{"formula": "SnPbCd2Br4I4", "sg": "P-1", "xc": "hybrid DFT (HSE06)", "computed smallest direct gap [eV]": 3.241, "hole mass (harmonic mean over directions) [m_e]": 1.089}